First-principles data

MgSiO3 (space group C2/m), (100) surface, 6.2 Å film | GGA-PBEsol | nearest-neighbor distance averaged over all atoms: 1.717 Å | separation of the film's two opposite outermost atomic planes: 5.801 Å | minimum distance between any two atoms: 1.630 Å
InAlN₂ (indium aluminum nitride) (space group I4̄2d, #122), (110) slab, 10.1 Å slab | GGA-PBE | nearest-neighbor distance averaged over all atoms: 1.935 Å | separation of the film's two opposite outermost atomic planes: 8.751 Å | minimum distance between any two atoms: 1.807 Å